Computed values

formula & symmetry & system & theory & result \\
\hline
Al4Co3Pt & P4/mmm, tetragonal & -0.75% axial strain in the [110] direction & PET-MAD-S 1.6 (machine-learned potential) & average volume per atom 12.0 Å3/atom \\
BiNdO2Te & P21/m, monoclinic & - & PBEsol & average distance from the Nd site to its 4 nearest neighbors 2.308 Å \\